Calculated properties

r²SCAN predicts that the Al-F pair (Al on Ir's site and F off-centre on a vacant Ir site) in Ir (Fm-3m) (108-site supercell, 4.23 Å apart, on lattice sites 3.85 Å apart, sharing no host neighbours, F beside 3 Ir) has a shortest F-Ir distance of 2.28 Å and a displacement of F off the lattice site of 0.64 Å.
PBEsol at r2SCAN's lattice predicts that lanthanum at the zirconium position complexed with silicon at the zirconium position in monoclinic ZrO$_{2}$ (charge -1, C1 symmetry, local vibrational mode: the highest of 3, mainly a stretch of O-Si) (remark: its lab check passed, but had no case like this) has a harmonic wavenumber of 923 cm-1.
PBEsol ΔSCF on r2SCAN geometries predicts that Hf on La's site next to a vacancy of O in hexagonal La2O3 (P-3m1) (charge +1, on the O site with 6 La at 2.73 Å, atom: O with 1 Hf at 2.04 Å and 3 La at 2.43 to 2.48 Å, 2.0 Å from the defect) (remark: such values missed their lab check) has a core-level O 1s binding-energy shift (relative to the same site in the perfect crystal) of 0.45 eV and a core-level O 1s binding-energy shift (relative to the mean over O's sites in the perfect crystal) of 0.57 eV.
r2SCAN+rVV10 gives the band of the Si-H stretch of SiH bonded to three Si (5 modes per cell) at the reacting site before the step Si-H* + Hf(MeCp)2Me(OMe) → Si-Hf(MeCp)2(OMe)* + CH4 on Si(100)-(2×1)-H phase with all dimers doubly occupied as H–Si–Si–H (1.2 nm² surface cell) a harmonic wavenumber of the band's lowest mode of 2152 cm-1 and a harmonic wavenumber of the band's highest mode of 2161 cm-1.
r2SCAN+rVV10 predicts that polar orthorhombic (Pca21) Hf0.5Zr0.5O2 with Al on 6.25% of the cation sites, Ti on 3.12% of the cation sites and compensating vacancies on 1.56% of the O sites (stress-free, one quasi-random Zr15Hf14Al2TiO63 cell, uniform polarization reversal with oxygen crossing the cation planes, through Pbcm) has a volume per cation site (at the transition state) of 32.31 Å³ and a theoretical band gap (at the transition state) of 3.43 eV.
HSE06 on r2SCAN geometries gives Al migration by the vacancy mechanism in TaN (P-62m) (on Ta's site, paired with a vacancy of Ta) (remark: not checked against measurements; a hybrid on so coarse a k-mesh is unreliable in a metal; activation energies built on it missed their lab check) a migration barrier (within the (001) plane) of 3.84 eV.
harmonic transition-state theory on r2SCAN+rVV10//rev-vdW-DF2 predicts that HCOOH* → HCOO* + H* on Rh(111) at a MeCp precoverage of 1.9 nm⁻² (supercell area of 1.57 nm²) (remark: the same calculation in rev-vdW-DF2 missed its lab check on clean surfaces' barriers; the slab's lower magnetic state isn't used) has a log10 of the forward rate constant in s⁻¹ (200 °C) of 12.7, a log10 of the forward rate constant in s⁻¹ (300 °C) of 12.8, a log10 of the forward rate constant in s⁻¹ (400 °C) of 12.8 and a log10 of the backward rate constant in s⁻¹ (300 °C, per site at unit coverages) of 3.9.
RPBE gives an ordered alloy with Cd on 1 of 8 Ga sites in GaAs (F-43m) (neutral Ga7CdAs8 cell of symmetry F-43m, in shear on (111) along [11-2], other stresses relaxed) a true shear stress (at 21% shear strain) of 3.73 GPa, a true shear stress (at 24.5% shear strain) of 4.08 GPa, a true shear stress (at 28% shear strain) of 4.35 GPa, a true shear stress (at 31.5% shear strain) of 4.53 GPa, a true shear stress (at 35% shear strain) of 4.61 GPa and a true shear stress (at 38.5% shear strain) of 4.59 GPa.
r²SCAN gives Sn-substituted BP (F-43m, B-site dopant fraction 6.25%, dopant concentration 2.7×10²¹ cm⁻³) (periodic dopants in charge state q = 0, undoped lattice parameters from r2SCAN, w/o SOC) (remark: the same calculation in HSE06 missed its lab check; the Fermi level is uncertain) a Fermi level above the valence band edge of 1.604 eV.
CCSD(T)//ωB97X-D3(BJ) predicts that the gas-phase conversion of YCl$_{3}$ to Y(SiCl$_{3}$)Cl$_{2}$ via silylation by SiHCl$_{3}$ with release of HCl (remark: not checked against measurements; a species has a lower isomer; an atom bridges the metal and another atom in the product) has a reaction enthalpy at 298 K of 148.5 kJ/mol.
rev-vdW-DF2 gives Ni(acac) adsorbed on Al-terminated Ni2Al3(10-11) (acac: acetylacetonate) a net Bader charge on the adsorbate of -3.40 e, a work function change on adsorption (one adsorbate per 1.21 nm²) of -0.27 eV and a highest harmonic wavenumber of the adsorbate of 3041 cm-1.
HSE06-D3(BJ)//r2SCAN+rVV10 gives the reaction Zn* + 2 F* + en(g) → Zn vacancy + ZnF2(en)(g) (en = ethylenediamine) at a top Zn atom (originally bonded to 5 F) on ZnF2(110) (1.65 nm² cell) (remark: not checked against measurements) an overall reaction energy per atom removed of 1.99 eV.